Simulation summary

tetragonal As2CuGd (space group P4/nmm) was studied in PBEsol, where its 300 K current-weighted mean free path of conduction electrons equals 9.1 nm and its magnitude of the current spin polarization equals 0.0 %.

Within PBEsol, TlEuS2 (space group R-3m) is found to have a 300 K current-weighted mean free path of conduction electrons of 3.7 nm and a magnitude of the current spin polarization of 0.0 %.